Calculated properties

1. the gas-phase protolysis HfF4 + PH3 → Hf(PH2)F3 + HF: transition-state theory with Eckart tunneling on ωB97M-V//ωB97X-D3(BJ) (remark: this method missed its lab check on rates) base-10 logarithm of the limiting high-pressure rate constant k_∞ in cm³ molecule⁻¹ s⁻¹ at 100 °C -32.8, base-10 logarithm of the limiting high-pressure rate constant k_∞ in cm³ molecule⁻¹ s⁻¹ at 200 °C -28.6, base-10 logarithm of the limiting high-pressure rate constant k_∞ in cm³ molecule⁻¹ s⁻¹ at 300 °C -25.8, base-10 logarithm of the limiting high-pressure rate constant k_∞ in cm³ molecule⁻¹ s⁻¹ at 400 °C -23.8
2. hydroxylated α-Al2O3(0001), with 15.3 bridging OH per nm², reaction O-H* + PCl3 → O-PCl2* + HCl (first ligand exchange), calculated in a cell of 1.37 square nanometers: r2SCAN+rVV10 (remark: not checked against measurements) pre-reaction adsorption energy (negative = energetically favorable) -0.59 eV, reaction energy after byproduct desorption, relative to the separated reactants -0.48 eV, reaction energy at the best site found, after byproduct desorption and relative to the separated reactants -0.61 eV, reaction energy from isolated reactants to adsorbed products (before desorption) -1.12 eV, E_des of the gas-phase product 0.64 eV
3. amorphous In-Ga-Zn-O (In:Ga:Zn = 2:3:1), O atom (bonded to 1 In and 2 Ga at 1.84 to 2.26 Å), defect-free quenched configuration #3: r2SCAN with semicore states (remark: such values missed their lab check; a learned potential made the glass) C_Q (e²qQ/h) of ¹⁷O 6.35 MHz
4. the gas-phase ligand exchange TiCpCl3 + Zn(C2H5)2 → Ti(C2H5)CpCl2 + Zn(C2H5)Cl: ωB97X-D3(BJ) distance between the Ti and Cl atoms of the reacting bond in the first reactant 2.21 Å, Mayer bond order of the first reactant's reacting titanium–chlorine bond 1.14, Hirshfeld charge of Ti in the first reactant 0.35 e, d(Zn–C) of the reacting bond in the second reactant 1.96 Å, Zn–C Mayer bond order in the second reactant (reacting bond) 0.97, q(Zn) (Hirshfeld, second reactant) 0.48 e
5. amorphous InGaO_x (In/Ga = 3/1), O atom (bonded to 2 In and 1 Ga; 2.87 Å from the defect) at interstitial H (charge -1; as H on metal; nearest metals Ga at 1.6 Å, In at 2.4 Å, In at 3.1 Å, In at 3.3 Å and Ga at 3.6 Å): r2SCAN (remark: such values missed their lab check; a learned potential made the glass; usually not the lowest form at this charge; includes a lasting rearrangement of the glass) C_Q (e²qQ/h) of ¹⁷O 3.48 MHz, quadrupole asymmetry parameter η 0.62
6. Hf(NH)F2 adsorbed on Hf/N-terminated HfN(100): optB88-vdW//rev-vdW-DF2 (remark: the same calculation in rev-vdW-DF2 missed its lab check) E_f (vs. Hf(s), HF(g), NH3(g), H2(g)) -6.16 eV
7. In at the coincidence boundary between Cu (111) and hexagonal wurtzite AlN (000-1) terminated by N, most energetically favourable site, 1 impurity atom per 0.72 nm², cell matching 13:9, misorientation 13.9°, strain on AlN -2.2%/-2.2%: r2SCAN (remark: an idealized interface, with no sites tried inside the AlN) closest In-N separation at the solute atom 2.07 Å, closest In-Cu separation at the solute atom 2.48 Å, Bader charge of solute In 0.82 e, Hirshfeld magnetic moment of the In solute 0.00 μB, V_Vor(In solute) 15.8 Å3
8. α-cristobalite SiO2(101) surface with 4.9 Si-CH3 groups per nm², etch step (*O)3Si(CH3) + HF(g) + NH3(g) → (*O)2SiF(CH3) + *OH + NH3(g) (HF breaking the Si-O back bond, with NH3 as the proton's relay), computational cell spanning 1.63 nm² in the surface plane: HSE06-D3(BJ)//r2SCAN+rVV10 with a CCSD(T) cluster correction (remark: r2SCAN+rVV10 missed its lab check on barriers; the saddle may be that of another motion) forward barrier from the adsorbed state 1.24 eV, saddle-point energy relative to the separated-reactant asymptote 0.39 eV, reverse activation energy relative to the adsorbed products 0.39 eV, overall energy barrier (largest increase from any state to a subsequent one, including desorption) 1.24 eV
9. low-density amorphous InGaZnO4 (5.53 g/cm³), O atom (neighbours Ga at 1.85 Å (which has 5 O), Ga at 1.87 Å (4 O), In at 2.19 Å (5 O)), defect-free, melt-quenched sample 5, broadened by 1 eV, energy scale aligned to the experimental peak of ZnO: r2SCAN with half a core hole (remark: not checked against measurements; a learned potential made the glass) O K-edge absorption cross section at the 1st of 4 peaks 0.94 Mb, maximum cross-section σ_max of O K-edge absorption peak 2 of 4 1.13 Mb, oxygen K-edge X-ray absorption cross section at peak 3 of 4 0.73 Mb, peak absorption cross section σ_peak at the oxygen K edge (4th peak out of 4) 0.59 Mb
10. beta-Ga2O3 in C2/m, Be on Ga's site next to F on O's site, charge 0, at a 4-fold site of Ga and a 3-fold site of O, Cs symmetry, local vibrational mode: the 2nd highest of 2: PBEsol at r2SCAN's lattice (remark: its lab check passed, but had no case like this; may lie within the host's longitudinal optical band) harmonic vibrational frequency 830 1/cm
11. CoCl2 (10-14) with one CoCl2 unit added, reaction Co* + 2 Cl* + 2 N2H4(g) → CoCl2(N2H4)2(g) at the added Co atom (originally bonded to 4 Cl), simulation cell with a 1.49 nm² cross-section parallel to the surface: HSE06-D3(BJ)//r2SCAN+rVV10 (remark: not checked against measurements; another spin state is close in energy) ΔE_rxn per atom removed (overall reaction) -1.08 eV
12. OH on the fluorinated MgO(111) surface (bridging F, 13.1 per nm²), 1.09 intact molecules per nm²: r2SCAN+rVV10 sum of the net atomic Bader charges over the adsorbate -0.01 e, change in vacuum level on adsorption 0.31 eV, adsorbate magnetic moment, Hirshfeld spin analysis, magnitude 0.98 μB
13. bare monoclinic HfO2(-111), ligand transfer O* + Hacnac → O-H* + acnac* (acnac = 4-iminopent-2-en-2-olate), which hands acnac to a top Hf atom (originally bonded to 6 O), 1.31 nm² cell: r2SCAN+rVV10 change in zero-point energy from the adsorbed state to the transition state -0.13 eV, ZPE correction to E_TS (referenced to separated reactants) -0.10 eV, ZPVE correction to the adsorption energy before reaction 0.04 eV, zero-point energy correction to the reaction energy, from separated reactants to product 0.01 eV
14. ordered Hf0.5Zr0.5O2 in Pc, W_{Hf}, polar orthorhombic phase, Hf and Zr in alternate (001) planes, charge -1, spin 3/2, about C1 symmetry, nucleus: O with 1 Zr at 2.11 Å, 1 Hf at 2.12 Å and 1 W at 2.13 Å, 2.13 Å from the atom with the most spin: DD-PBE0 on HSE06 geometries (remark: the sign means little, as η is near 1) ¹⁷O quadrupole coupling constant 2.09 MHz
15. Mo at the coincidence-lattice interface between Rh(111) and Si-terminated 3C-SiC(111), Γ = 1/0.75 atoms/nm², 4:3 interface supercell, twisted by 30°, SiC lattice strained 0.7% and 0.7%: RPBE (remark: the same calculation in r2SCAN missed its lab check; an idealized interface, with no sites tried inside the SiC; the conductor would break within itself first; includes a transfer of charge that parted faces wouldn't have) Rice-Wang change in cleavage work per impurity atom (negative when embrittling), impurity left on the SiC side of the cleaved interface 2.15 eV
16. amorphous In-Ga-Zn-O (In:Ga:Zn = 1:2:1), O atom (bonded to 2 Ga and 2 Zn; 2.97 Å from the defect) at interstitial H (charge -1; as H on metal; nearest metals Ga at 1.6 Å, Zn at 2.2 Å, Zn at 2.6 Å, Ga at 3.1 Å and Ga at 3.2 Å): r2SCAN (remark: such values missed their lab check; a learned potential made the glass; usually not the lowest form at this charge; includes a lasting rearrangement of the glass) C_Q (e²qQ/h) of ¹⁷O 1.57 MHz, quadrupole asymmetry parameter η 0.49
17. interstitially dissolved nitrogen just under the stepped (211) face of rhodium, adsorbate density 5.6 N nm⁻² (4/cell), lowest-energy position of the weakest-bound atom for depths from 2.15 to 4.3 Å, remaining adsorbates on the surface: RPBE on rescaled rev-vdW-DF2 geometries (remark: the same calculation in rev-vdW-DF2 missed its lab check on pure metals; reference state: metastable, as a structure with two adatoms bonded lies lower) energy with respect to surface-adsorbed N 1.57 eV
18. P atom occupying an Hf site in amorphous Hf41Si11N48, site-averaged: RPBE on r2SCAN geometries (remark: not checked against measurements; a learned potential made the glass) substitutional energy with respect to bulk phosphorus and bulk hafnium 2.70 eV
19. clean (111) surface of aluminum, Si atom (bonded to Cl and Si, and to Al of the surface) of intact adsorbed Si2Cl6, areal coverage of 0.91 per square nanometer: r2SCAN ΔSCF on r2SCAN+rVV10 geometries (remark: not checked against measurements; partly dissociated, with a bond stretched by over 18%; at best metastable, as a reacted form is lower) E_B(Si 2p3/2) + Φ(adsorbate-free surface) − E_B(Si 2p3/2, Si bonded to 3 Cl and Si in Si2Cl6 gas) -4.05 eV, silicon 2p3/2 binding energy shift excluding final-state relaxation (measured from Si with 3 Cl and one Si as bonded neighbours in Si2Cl6 vapour, aligned to the vacuum level by adding the adsorbate-free work function) -1.49 eV, final-state part of ΔBE(Si 2p3/2) vs. Si bonded to 3 Cl and Si in Si2Cl6(g) (work function Φ of the adsorbate-free surface added) -2.56 eV
20. amorphous InZnO_x (In/Zn = 1/2), O atom (bonded to 2 In and 2 Zn; 2.70 Å from the defect) at interstitial H (charge -1; as H on metal; nearest metals In at 1.9 Å, In at 2.0 Å, Zn at 2.8 Å, In at 2.9 Å and Zn at 3.1 Å): r2SCAN (remark: not checked against measurements; a learned potential made the glass; usually not the lowest form at this charge; without the cell's charged background, about 0.2 eV higher per unit of positive charge; with the core hole its sign may differ) ΔE_B(O 1s, initial state) with respect to the pristine-film O average -0.61 eV, initial-state oxygen 1s core-electron binding energy minus that of the same atom without the defect -0.15 eV
21. surface reaction N2H4* → NH2NH* + H* over Ru(0001) at a chd coverage of 1.3 per nm², 1.59 nm² cell, chd: 1,3-cyclohexadiene: r2SCAN+rVV10//rev-vdW-DF2 (remark: the same calculation in rev-vdW-DF2 missed its lab check on clean surfaces' barriers; the search may have missed a lower arrangement of the layer; any barrier to entering the layer is left out) E_a,app (from the gas-phase reactant) -0.69 eV
22. isolated Mn adatom on single-layer hexagonal BN: transition-state theory on rev-vdW-DF2 (remark: the same calculation in r2SCAN+rVV10 missed its lab check on barriers; a closer site of lower spin may have been missed; the prefactor is assumed, and may be tenfold off; only a scale, as the barrier is under 3 kT) jump rate per path along the easiest diffusion direction at 25 °C 6e+12 s⁻¹, jump rate per path along the easiest diffusion direction at 100 °C 7.5e+12 s⁻¹, jump rate per path along the easiest diffusion direction at 250 °C 1.1e+13 s⁻¹, jump rate per path along the easiest diffusion direction at 400 °C 1.4e+13 s⁻¹
23. NNb2 in P-31m, Cd_{i}: PBEsol on r2SCAN geometries (remark: not checked against measurements) heat of solution of Cd from bulk cadmium 7.42 eV
24. amorphous In-Ga-Zn-O (In:Ga:Zn = 1:3:2), In atom (bonded to 4 O; 2.91 Å from the defect) at interstitial H (charge -1; as H on metal; nearest metals Ga at 1.8 Å, Zn at 1.8 Å, Zn at 2.8 Å, In at 2.9 Å and Ga at 3.1 Å): r2SCAN (remark: such values missed their lab check, which had only other elements; a learned potential made the glass; usually not the lowest form at this charge) nuclear quadrupole interaction constant C_Q(¹¹⁵In) -214 MHz, quadrupole asymmetry parameter η 0.44
25. the aqueous cleavage of the Si-H bond of SiH(GeH3)(OH)-H (a cluster model of SiGe) by OH⁻, 3 further explicit waters, etchant at 1 mol/L, associative path: DLPNO-CCSD(T)/CBS//B3LYP-D4 plus ωB97M-V/SMD solvation (remark: this method missed its lab check) ΔG_PC relative to isolated reactants (T = 25 °C) -88.8 kJ mol⁻¹
26. diffusion of the interstitial N along the coincidence interface of tetragonal MoSi2(110) with Ta-terminated WC-type TaN(0001), surface cell ratio 4:9, misorientation 0.1°, ε1 = 2.8% and ε2 = 2.5% in TaN: PBEsol (remark: the same calculation in r2SCAN missed its lab check; an idealized interface) defect formation energy at the boundary minus that of the same defect in bulk MoSi2 -4.14 eV
27. amorphous InZnO_x (In/Zn = 1/1), O atom (bonded to 3 In and 1 Zn; to 2 In and 1 Zn without the defect; 3.22 Å from the defect) at interstitial H (charge -1; as H on metal; nearest metals Zn at 1.7 Å, Zn at 1.8 Å, Zn at 2.8 Å, Zn at 3.1 Å and In at 3.5 Å): HSE06 on r2SCAN geometries (remark: such values missed their lab check; a learned potential made the glass; usually not the lowest form at this charge) C_Q (e²qQ/h) of ¹⁷O 3.11 MHz
28. F on O's site in amorphous In-Ga-Zn oxide (In:Ga:Zn = 4:2:3), at an O site originally bonded to Ga at 1.80 Å, Zn at 1.89 Å, In at 2.14 Å: HSE06 (relaxed in HSE06) (remark: a learned potential made the glass; not checked against measurements; one site in one model) Fermi level, counted upwards from the conduction band minimum, at which the ion takes two electrons and parts into a neutral O vacancy and a distant ion (charge +1) 0.53 eV
29. YAG (Y3Al5O12) in Ia-3d, Sr on Y's site: DD-RSH-CAM (remark: a further charge may be stable; this method missed its lab check) lower end of the stable charge-state range -1 e
30. monoclinic ZrO2 in P21/c, F on O's site next to Nb on Zr's site, charge +1, spin 1/2, on the O site with 3 Zr at a mean 2.09 Å, about C1 symmetry, nucleus: Zr with 7 O at 2.05 to 2.31 Å, 3.5 Å from the atom with the most spin: PBEsol on HSE06 geometries (remark: hardly checked against measurements for such a metal; the isotropic part lacks core polarization) anisotropic component (A∥ − A_iso)/2 of the ⁹¹Zr hyperfine tensor -0.39 MHz
31. gas-phase protolysis Cu(iPr-amd) + H2O2 → Cu(OOH) + HiPr-amd, HiPr-amd: N,N'-diisopropylacetamidine, iPr-amd: N,N'-diisopropylacetamidinate: r2SCAN-D4//ωB97X-D3(BJ) (remark: the same calculation in ωB97M-V missed its lab check on transition metals' reaction enthalpies) ΔH of reaction at 298 K 37.0 kJ mol⁻¹
32. Ga vacancy-H complex in the near-interface region of Al2O3 on (0001) GaN, Al2O3/GaN interface 1, gallium-polar (0001) orientation of the GaN, 3.4 Å into the GaN: HSE06 (remark: one site in one model; the defect moves or rebonds away from this site; includes a wider rearrangement of the stack; not checked against measurements) E_bind of H (isolated-atom reference, positive = stable against loss of the atom), same charge +4 with and without the atom 4.52 eV, E_bind of H (isolated-atom reference, positive = stable against loss of the atom), same charge +3 with and without the atom 4.21 eV, E_bind of H (isolated-atom reference, positive = stable against loss of the atom), same charge +2 with and without the atom 3.90 eV, E_bind of H (isolated-atom reference, positive = stable against loss of the atom), same charge +1 with and without the atom 4.60 eV, E_bind(H) (relative to the isolated atom, ε_F at the VBM of GaN, positive if exothermic) 4.52 eV, E_b vs. free H atom (E_F = E_v + E_g/2 in GaN, > 0 if bound) 3.97 eV